Calculated properties

Experimentally, the (110) surface of Cu (Fm-3m) has a work function of 4.7 eV (fcc, (110) face). Calculations on the copper (110) surface (7.6 Å film) with PBEsol+D3(BJ) yield a work function of 4.56 eV.
Calculations on a (110) surface slab of hafnium carbide (about 10 Å thick, with Ti for the outermost Hf) with DFT (PBE) yield a work function of 3.99 eV.
In experiments on VN (Fm-3m), the work function is 2.75 eV (thermionic emission). Calculations on the (10-10) surface of VN (P63/mmc) (4.8 Å film) with DFT (PBE) yield a work function of 4.38 eV.
With DFT (PBE), we obtain for a (110) surface slab of nickel monoaluminide (about 8 Å thick, with Ge for the outermost Al) a work function of 4.72 eV.
Calculations on the (010) surface of LiMg2Sn (Cm) (4.9 Å film) with DFT-LDA yield a work function of 3.56 eV.
With DFT (PBE), we obtain for the FeB-type titanium monosilicide (100) surface (9.8 Å film) a work function of 2.98 eV.
With DFT (PBE), we obtain for the (100) surface of ZrTiSi2 (Pmn21) (3.7 Å film) a work function of 4.01 eV.
Experiment gives Ru (hcp, P63/mmc) a work function of 4.52 eV (photoelectric). With r2SCAN meta-GGA, we obtain for the cubic ruthenium (111) surface (Fm-3m) (6.6 Å film) a work function of 5.03 eV.
With r2SCAN meta-GGA, we obtain for the monoclinic RuCoGeSi (100) surface (P2_1) (4.6 Å film) (remark: doubtful) a work function of 4.38 eV.
Calculations on the (001) surface of Rh3Te4 (C2/m) (17.8 Å film) with PW91 yield a work function of 4.75 eV.
Calculations on a (001)-oriented surface of clinocervantite (antimony tetroxide) (6.5 Å film) with PBE+D3(BJ) yield a work function of 5.16 eV.
With PBE+D3(BJ), we obtain for a two-dimensional crystal of rhombohedral ZnGe2SiTe2 (R3m) (1 layer) (remark: doubtful) a work function of 5.48 eV.